We ran PBEsol on an atomically thin sheet of Mo2 S1 Se3 (ε_biax = +2.25% in plane) and found that its calculated Eg is 1.35 eV.